formula	space group	case	functional	remark	result
anatase TiO2	I41/amd	vacancy of Ti, net spin 0 μB at charge -2 and 1 μB at charge -3, in a metastable form at charge -2	DFT-HSE06	one charge is never the lowest (negative U); a lower electronic state was found; one vibration describes it poorly; the host also self-traps holes; such barriers missed their lab check, and real ones can be far lower	classical hole-capture energy barrier from the crossing of the configuration-coordinate curves, initial charge -3 0.61 eV
alpha-alumina	R-3c	Fe_i defect, net spin 2 μB at charge +2 and 3 μB at charge +1, in a metastable form at charge +2	HISS	a lower electronic state was found; from an extrapolated curve; such barriers missed their lab check, and real ones can be far lower	classical hole-capture energy barrier from the crossing of the configuration-coordinate curves, initial charge +1 1.78 eV
alpha-quartz silica	P3221	Ge_Si-Na_i complex, net spin 1 μB at charge 0 and 0 μB at charge -1, in a metastable form at charge 0	DFT-r2SCAN	it has rearranged away from the named sites; one charge is never the lowest (negative U); from an extrapolated curve; such barriers missed their lab check, and real ones can be far lower	classical hole-capture energy barrier from the crossing of the configuration-coordinate curves, initial charge -1 0.96 eV
beta-silicon carbide	-	Rh_Si defect, net spin 1 μB at charge 0 and 2 μB at charge -1	DFT-r2SCAN	the carrier changes its orbital on the way; one charge would lose its carrier to a band; such barriers missed their lab check, and real ones can be far lower	electron capture barrier Eb (classical, CCD, initial charge state q = 0) 0.12 eV; ΔEb for e⁻ capture (Marcus), initial charge state 0 0.12 eV
monoclinic HfO2	P21/c	Ba on Hf's site next to interstitial H, net spin 1 μB at charge 0 and 0 μB at charge -1, in a metastable form at charge -1	DFT-HSE06	one charge is never the lowest (negative U); such barriers missed their lab check, and real ones can be far lower	electron capture barrier Eb (classical, CCD, initial charge state q = 0) 1.02 eV; ΔEb for e⁻ capture (Marcus), initial charge state 0 1.52 eV
ordered Hf0.5Zr0.5O2	Pc	N_O defect, on the O site with 2 Hf + 1 Zr neighbours at a mean 2.11 Å, net spin 0 μB at charge +1 and 1 μB at charge 0	HISS	a lower electronic state was found; one charge is never the lowest (negative U); one vibration describes it poorly; the host also self-traps holes; such barriers missed their lab check, and real ones can be far lower	classical hole-capture energy barrier from the crossing of the configuration-coordinate curves, initial charge 0 0.01 eV
diamond cubic silicon	-	Al_Si-C_i complex, net spin 0 μB at charge +1 and 1 μB at charge 0, in a metastable form at charge +1	DD-r2SCAN	the same atoms are lower as another defect; one charge would lose its carrier to a band; such barriers missed their lab check, and real ones can be far lower	classical hole-capture energy barrier from the crossing of the configuration-coordinate curves, initial charge 0 0.13 eV; Eb (Marcus), hole capture, q = 0 0.13 eV
wurtzite gallium nitride	P63mc	Sn_Ga-H_i complex, net spin 1 μB at charge +1 and 0 μB at charge 0, in a metastable form at charge 0	HISS	one charge is never the lowest (negative U); such barriers missed their lab check, and real ones can be far lower	electron capture barrier Eb (classical, CCD, initial charge state q = +1) 0.10 eV; ΔEb for e⁻ capture (Marcus), initial charge state +1 0.11 eV; classical hole-capture energy barrier from the crossing of the configuration-coordinate curves, initial charge 0 1.09 eV; Eb (Marcus), hole capture, q = 0 0.76 eV